{"compound": "LiLaO₂", "space_group": "Pca2₁, #29", "method": "r²SCAN", "enthalpy of formation [eV per atom]": -3.00}
{"compound": "RbAg₂BaTe₄", "space_group": "I4mm, #107", "method": "r²SCAN", "volume [Å3/atom]": 32.7}
{"compound": "Cs₃NaTe", "space_group": "Pnma, #62", "method": "GGA-PBE", "net magnetic moment μ [μ_B/atom]": 0.00}
{"compound": "Ni₆Mn₃Se₄S₄", "space_group": "R3m, #160", "method": "GGA-PBE", "net magnetic moment μ [μ_B/atom]": 0.00}
{"compound": "T-La2CuO4", "space_group": "I4/mmm", "method": "HSE", "computed smallest direct gap [eV]": 3.16, "mass density [g/cm^3]": 7.16, "energy above the convex hull of competing phases [meV atom⁻¹]": 42, "expt.": "La2CuO4 (Cmce): density = 7.03 g/cm³ (single crystal, annealed in N2)"}
{"compound": "Na₆Mn₅S₈", "space_group": "C2, #5", "method": "r²SCAN", "remark": "the magnetic order is undecided", "maximum local magnetic moment [μB]": 4.17, "J_s [T]": 0.13, "FM stabilisation energy against the most favourable competing order [meV per magnetic atom]": -246}
{"compound": "KTiMnH₇", "space_group": "C2/m, #12", "method": "GGA-PBE", "maximum local magnetic moment [μB]": 0.16, "J_s [T]": 0.00, "FM stabilisation energy against the most favourable competing order [meV per magnetic atom]": -1}
{"compound": "LiIn5Se4S4", "space_group": "F-43m", "method": "r2SCAN+rVV10", "compression modulus [GPa]": 63}
{"compound": "Tl₂Ag₂TeS", "space_group": "Pmc2₁, #26", "method": "r²SCAN", "ion-clamped dielectric constant (r²SCAN)": 13.63}
{"compound": "TiIrP", "space_group": "P6₃mc, #186", "method": "r²SCAN", "computed energy band gap [eV]": 0.00}
{"compound": "Mg₃Sc₂Si₃O₁₂", "space_group": "Pnma, #62", "method": "r²SCAN", "mass density [g/cm^3]": 3.25, "energy above the convex hull of competing phases [meV atom⁻¹]": 18, "energy of cohesion [eV per atom]": 6.32}
{"compound": "MnSiB", "space_group": "Cmcm", "system": "no spin", "method": "GGA-PBE", "elastic shear modulus [GPa]": 81, "Young modulus [GPa]": 217}